Simulation summary

With r²SCAN, we obtain for the B–Fe complex (B_Ga–Fe_Ga) in GaN (net spin 4 μB at charge +1 and 5 μB at charge 0) (remark: may be a broken-symmetry spin state; such values missed their lab check) an effective vibrational energy ħΩ of the charge +1 state along the +1/0 configuration coordinate of 31 meV, a relaxation energy in charge state 0, from the equilibrium geometry of charge state +1 of 1.08 eV, an electron–phonon coupling strength (Huang–Rhys factor) in charge state 0, from the geometry of charge state +1 of 18, an effective vibrational energy ħΩ of the charge 0 state along the +1/0 configuration coordinate of 58 meV and a free-to-bound emission linewidth at 0 K (electron capture in charge state +1) of 0.34 eV.